Calculated properties

Mg2Sn2HfO8 (C2/m) | MACE-MPA-0 (machine-learned potential) | formation energy: -2.46 eV/atom
GaScN2 (P3m1) | optB86b-vdW (remark: doubtful: it includes the strain energy of another functional's geometry) | formation energy: -1.15 eV/atom
NbN (P6₃mc) | DFT-PBEsol (remark: doubtful: it includes the strain energy of another functional's geometry) | formation energy: -0.91 eV/atom; vs experiment: NbN (phase not stated): formation enthalpy = -56.2 kcal/mol (298 K)
CuAu-ordered InGaSb₂ (P4̄m2) | DFT (LDA) (remark: doubtful: it includes the strain energy of another functional's geometry) | formation energy: -0.09 eV/atom
Sn2Si3Ge5 (R3m) | RPBE (remark: doubtful: it includes the strain energy of another functional's geometry) | formation energy: 0.10 eV/atom
Ga2CS (P3m1) | DFT (LDA) | formation energy: -0.11 eV/atom
Zr₂Ta₃NbN₆ (P6̄m2) | DFT-PBEsol | formation energy: -1.46 eV/atom
SnGeSiO6 (Cc) | SCAN (remark: doubtful: it includes the strain energy of another functional's geometry) | formation energy: -2.20 eV/atom
MoPC (Pmm2) | revTPSS (remark: doubtful: it includes the strain energy of another functional's geometry) | formation energy: 0.62 eV/atom
AgZr₂ (I4/mmm) | rev-vdW-DF2 (remark: doubtful: it includes the strain energy of another functional's geometry) | formation energy: -0.12 eV/atom
AgTe3 (Im-3m) | MACE-MPA-0 (machine-learned potential) | formation energy: -0.07 eV/atom
InAuSb2 (P3m1) | DFT-PBE (remark: doubtful: it includes the strain energy of another functional's geometry) | formation energy: 0.06 eV/atom
GeSi3O8 (P321), P321 order with 50% unlike pairs | WC (remark: doubtful: it includes the strain energy of another functional's geometry) | formation energy: -2.35 eV/atom
Ga2PSb (P-4m2), P-4m2 order with 17% unlike pairs | WC (remark: doubtful: it includes the strain energy of another functional's geometry) | formation energy: -0.21 eV/atom
ZrTi₃O₈ (Cm) | DFT-PBE | formation energy: -3.15 eV/atom
BiVO₃ (P4mm) | DFT-PBEsol | formation energy: -1.77 eV/atom
Ba3HfTi2O9 (Cmm2) | DFT-PBEsol | formation energy: -3.34 eV/atom
Ga₄P₃As (Pmm2) | PET-MAD-S 1.6 (machine-learned potential) | formation energy: -0.50 eV/atom
Ru₄GeV (P6̄) | PET-OMat-S (machine-learned potential) | formation energy: 0.05 eV/atom
Co2Ti2SiGe (P-6m2) | DFT-PBEsol | formation energy: -0.30 eV/atom
Cd₆PAs₃ (R3̄m) | DFT (LDA) | formation energy: 0.14 eV/atom
SrNi₂Ag₆In₃ (P6/mmm) | DFT-PBE | formation energy: -0.03 eV/atom
TaFe₂B₄ (Immm) | PET-OMat-S (machine-learned potential) | formation energy: -0.50 eV/atom
MgSnP₂ (I4̄2d) | DFT-PBEsol | formation energy: -0.30 eV/atom